Calculated properties

Within r²SCAN+rVV10, a free-standing Hf0.5Zr0.5O2 slab (parent phase: polar orthorhombic Pca21, orientation: (101), cation layers: 16) (polar c axis, layer-by-layer Hf/Zr ordering, no adsorbates) (remark: not checked against measurements; it may have no barrier to the lower form; only metastable; the k-mesh can miss a band edge) is found to have an electron affinity of the P+ face measured from the bulk EC of -0.13 eV and an electron affinity from the bulk CBM at the negative polar surface of 3.87 eV.